First-principles data

We ran r2SCAN on NbSbO₅ [P4/nmm] and found that its average volume per atom is 14 Å^3/atom.